| Compound | Symmetry | Theory | Theoretical band gap [eV] |
|---|---|---|---|
| FeBr3 | R-3 | r2SCAN+rVV10+SOC | 1.0 |